Computed values

Crystal, Symmetry, experimental value, Theory, Result
W3Ru2Ni, P4/mmm, -, DFT (r2SCAN), density ρ 15.81 g/cc; mean nearest-neighbor separation 2.692 Å; unit-cell parameter a 2.744 Å; cell parameter along the c axis 11.33 Å; mean bond length between the Ru site and its 12 nearest neighbours 2.736 Å
ScWNi, Imma, -, DFT (PBEsol), density ρ 10.11 g/cc; unit-cell parameter a 5.006 Å; unit-cell edge length b 5.143 Å; mean bond length between the Ni site and its 12 nearest neighbours 2.777 Å
Y₄AuZn, P4/mmm, -, DFT (r2SCAN), density ρ 6.361 g/cc; mean nearest-neighbor separation 3.071 Å; unit-cell parameter a 3.571 Å; cell parameter along the c axis 12.65 Å; mean bond length between the Au site and its 8 nearest neighbours 3.085 Å
In2AsP, P4/mmm, -, DFT (r2SCAN), density ρ 6.352 g/cc; mean nearest-neighbor separation 2.794 Å
ordered Mg₀.₂₅Cd₀.₂₅Zn₀.₅Te, I4̄m2, -, DFT (r2SCAN), density ρ 6.320 g/cc; mean nearest-neighbor separation 2.852 Å; unit-cell parameter a 5.907 Å; cell parameter along the c axis 11.71 Å; mean bond length between the Te site and its 6 nearest neighbours 2.947 Å
Fe₆Cu₃PdIr₂, P4/mmm, -, DFT (PBEsol), density ρ 11.61 g/cc; mean nearest-neighbor separation 2.543 Å; unit-cell parameter a 2.602 Å; cell parameter along the c axis 21.48 Å; mean bond length between the Ir site and its 12 nearest neighbours 2.594 Å
LaP, Pm3̄m, "LaP (cubic, Fm-3m): density 5.18 g/cm³", DFT (r2SCAN), density ρ 5.816 g/cc; mean nearest-neighbor separation 3.158 Å; unit-cell parameter a 3.647 Å; mean bond length between the P site and its 8 nearest neighbours 3.158 Å
Sc₅Ir₄Pd, P4/mmm, -, DFT (r2SCAN), density ρ 10.78 g/cc; mean nearest-neighbor separation 2.784 Å; unit-cell parameter a 3.174 Å; cell parameter along the c axis 16.82 Å; mean bond length between the Ir site and its 8 nearest neighbours 2.786 Å
MgCd₃Zn₂Te₆, P3m1, -, DFT (PBEsol), density ρ 5.446 g/cc; mean nearest-neighbor separation 2.727 Å; unit-cell parameter a 4.468 Å; cell parameter along the c axis 22.19 Å; mean bond length between the Te site and its 4 nearest neighbours 2.750 Å
Zr₃S₂Se₂Te₂, P3m1, -, r2SCAN+D3(BJ), density ρ 5.172 g/cc; mean nearest-neighbor separation 2.738 Å; unit-cell parameter a 3.707 Å; mean bond length between the Zr site and its 6 nearest neighbours 2.739 Å
CrTaNbN₃, P3m1, -, DFT (PBEsol), density ρ 10.36 g/cc; mean nearest-neighbor separation 2.115 Å; unit-cell parameter a 3.063 Å; cell parameter along the c axis 7.258 Å; mean bond length between the Cr site and its 6 nearest neighbours 2.079 Å
Hf₂Ir₅Mn, Amm2, -, DFT (r2SCAN), density ρ 18.40 g/cc; mean nearest-neighbor separation 2.714 Å; unit-cell parameter a 4.517 Å; unit-cell edge length b 5.711 Å; cell parameter along the c axis 9.606 Å; mean bond length between the Hf site and its 12 nearest neighbours 2.816 Å